LaPd$_{2}$Ge$_{2}$ (I4/mmm, no. 139) | LAK | density of states N(E) averaged over approximately E$_{F}$ ± 0.4 eV 0.510 states/eV per atom